Simulation summary

WHfO$_5$ (Pm), +3% (100) biaxial strain / PBEsol / longest distance from W to its first shell of neighbours: 2.014 Å / strain normal to the (100) plane: -1.762 %
Pb$_2$OS (P$\bar{4}$m2) / HSE06@PBE / calculated band gap: 0.93 eV
CoPdSi$_4$ (P4/mmm), +1.5% (001) biaxial strain / LDA / calculated band gap: 0.00 eV
HgZnSe2 (P-4m2) / r²SCAN+D3(BJ) / volume: 25.5 Å³ per atom
TaScN$_2$ (P6$_3$/mmc), applied [0001]–[1$\bar{1}$00] shear of +4.5% / PET-OMat-S (machine-learned potential) / energy relative to the unstrained cell: 13.14 meV/atom / shear stress: 8.441 GPa
Ni$_3$VSi$_4$ (Pm) / PBEsol / volume: 12.1 Å³ per atom
zinc-blende mercury(II) selenide, -1.2% (111) biaxial strain / PBE / calculated band gap: 0.00 eV [experimental value: unstrained HgSe (F-43m): band gap = 0.0 eV (zero-gap material)]
AlInPAs (P3m1), -0.8% (0001) biaxial strain / PET-OMAD-S (machine-learned potential) / lowest optical phonon at the zone centre (negative if imaginary): 61.87 cm⁻¹
NiAs-type titanium monoantimonide (P6$_3$/mmc) / AM05 / density of states within about 0.2 eV of the Fermi level: 0.893 states/eV per atom / mean Fermi velocity: 2.550 10⁵ m/s
AlInSc$_6$N$_8$ (Pmmm), +1.5% uniaxial deformation along [100], cell otherwise fixed / PET-OMat-S+D3(BJ) (machine-learned potential) / energy relative to the unstrained cell: 3.142 meV/atom / uniaxial stress, positive in tension: 5.997 GPa
Mg2VO4 (Fd-3m), spins ferromagnetic / PBEsol (remark: doubtful: the average over energy may be far from the value at the Fermi level itself, and can even change the other way) / density of states within about 0.4 eV of the Fermi level: 0.369 states/eV per atom
ordered Si$_{0.5}$Ge$_{0.5}$ (Cm) / HSE06 / calculated band gap: 1.15 eV [experimental value: Si0.5Ge0.5 (alloy, amorphous): optical gap = 1.43 eV (film, hydrogenated a-Si,Ge:H, about 50 at.% Ge, magnetron sputtered, Tauc plot)]
Ru$_2$CaSrO$_6$ (I$\bar{4}$2m), +3% (001) biaxial strain, out-of-plane dimension fixed / PBEsol (remark: doubtful) / net magnetic moment: 0.29 μB per atom
ordered In$_{0.5}$Ga$_{0.5}$N (P3m1), +1.5% [1$\bar{1}$00] uniaxial strain / LDA / lowest optical phonon at the zone centre (negative if imaginary): 102.0 cm⁻¹
Sb$_2$RuFeO$_6$ (R3) / PBEsol / calculated band gap: 0.00 eV
ordered Ge$_{0.25}$Si$_{0.75}$O$_2$ (P3), -1.5% [1$\bar{1}$00] uniaxial strain / PBEsol / mean electron effective mass: 0.61 electron masses
ordered MnS$_{0.5}$Se$_{0.5}$ (P$\bar{6}$m2) / LAK / calculated band gap: 0.43 eV
GaNbS4 (R-3m) / PBEsol / formation energy: -0.47 eV per atom
GaAgBr$_4$, atomically thin sheet / PBE / electron affinity: 4.76 eV
Si$_5$C$_3$ (P$\bar{4}$3m) / PBE / lowest optical phonon at the zone centre (negative if imaginary): 246.1 cm⁻¹
defect chalcopyrite cadmium indium selenide, +2.4% (100) biaxial strain / PET-OMAD-S (machine-learned potential) / energy relative to the unstrained cell: 3.597 meV/atom / mean in-plane stress, positive in tension: 0.814 GPa
MgGeAs$_2$ (magnesium germanium diarsenide) (P3m1) / HSE06 / calculated band gap: 0.00 eV
FeV$_3$Zr$_2$ (R$\bar{3}$m) / WC / density of states within about 0.2 eV of the Fermi level: 0.957 states/eV per atom
ordered Zr$_{0.5}$Hf$_{0.5}$O$_2$ (Pmmn) / revTPSS (remark: doubtful: it includes the strain energy of another functional's geometry) / formation energy: -3.49 eV per atom